Mn2FeO5 (Cmcm)
functional: HSE
maximum magnitude of the atomic-sphere moment μ(Fe): 3.92 μB
maximum magnitude of the atomic-sphere moment μ(Mn): 3.04 μB
maximum magnitude of the atomic-sphere moment μ(O): 0.19 μB

Ge2 La2 Sc1 (P4/mbm, #127)
functional: r²SCAN
spontaneous magnetization: 0.050 T
Fermi-level spin polarization: 13 %

Co1 O6 Pt1 Sb1 (P4₂nm, #102)
functional: r2SCAN+U
electron mass m* in the basal (ab) plane: 15 m₀
conduction-band effective mass along c: 44 m₀

C₇H₆OS (P1̄, #2)
functional: r2SCAN+rVV10
C 2p electron count per atom (filled states): 2.8
mean energy of the filled carbon 2p states measured from the valence band edge: -4.50 eV
H 1s electron count per atom (filled states): 0.7
mean energy of the filled hydrogen 1s states measured from the valence band edge: -5.38 eV
O 2p electron count per atom (filled states): 4.6
mean energy of the filled oxygen 2p states measured from the valence band edge: -3.03 eV